Task: estimate the LDA result for AlBN2 (P-4m2) (-1.2% isotropic strain within the (001) plane) (remark: doubtful).
Answer: hole effective mass (harmonic mean over directions) 0.734 m0

Task: estimate the GGA-PBEsol result for ordered MgIn0.5Al1.5O4 (R-3m).
Answer: enthalpy of formation -2.8 eV per atom

Task: estimate the PBE+D3(BJ) result for InS (C2/m).
Answer: shear modulus (VRH average) 20.43 GPa, Hill Young's modulus E_H 51.89 GPa and Poisson's ratio ν_H in the Hill approximation 0.270

Task: estimate the GGA-PBE result for Ba3SiSe (P3m1).
Answer: lowest zone-center optical phonon frequency (negative if imaginary) 24.20 cm-1